According to optB88-vdW, Ag2LiAsTeSe3 (space group P1) has an average electron effective mass of 0.11 m_e.
At the MACE-MPA-0 (machine-learned potential) level, Ca2LaNbO6 (space group R3) shows a G_VRH of 46.44 GPa, a VRH-averaged elastic modulus E of 122.1 GPa, an elastic stiffness c11 of 195.3 GPa, an elastic stiffness c12 of 92.96 GPa, an elastic stiffness c13 of 70.82 GPa and an elastic stiffness c33 of 146.4 GPa.
According to rVV10, ZnGa2SiO6 (space group P-3m1) has a wavenumber of the lowest-lying optical phonon at the Brillouin zone centre (negative if imaginary) of 45.17 cm^-1.
At the PBEsol+D3(BJ) level, Al3As2Sb (space group I-4m2) (remark: doubtful) shows an average electron effective mass of 0.33 m_e.
According to r²SCAN+rVV10, TaNb2S2Se4 (space group P3m1) (remark: without LO-TO splitting) has a maximum zone-center phonon frequency (no LO-TO splitting) of 376 cm^-1.
According to HSE06, SrPd2Ga3 (space group P6/mmm) has a calculated VBM–CBM gap of 0.00 eV.
According to PET-OMat-S (machine-learned potential), HgCd5Se2Te4 (space group P3m1) has a G_VRH of 13.72 GPa, a VRH-averaged elastic modulus E of 36.58 GPa, an elastic stiffness c11 of 55.72 GPa, an elastic stiffness c12 of 29.83 GPa, an elastic stiffness c13 of 23.47 GPa and an elastic stiffness c33 of 62.90 GPa.
At the DD-RSH-CAM level, ordered Mg0.5Hg0.5O (space group R-3m) (+2% uniaxial strain along [1-100], other dimensions held) shows a calculated minimum direct energy gap of 4.676 eV.
Measurements on SiC (P63mc) find a refractive index of 2.6686 (2H, at 500 nm). At the HSE06+BSE level, 2H-SiC shows a RI at 589 nm (incl. excitons) of 2.696.
According to r²SCAN, Al4P2AsSb (space group R3m) (at 8 GPa) has a mean atomic volume of 21.2 A^3/atom.
According to HSE06, ordered GaAs0.5Sb0.5 (space group I-42d) has a formation energy from the elements of -0.34 eV atom⁻¹.
According to PET-MAD-S 1.6 (machine-learned potential), half-Heusler TiPtGe (space group F-43m) (+3% biaxial strain in the (110) plane) has a mean atomic volume of 18.1 A^3/atom.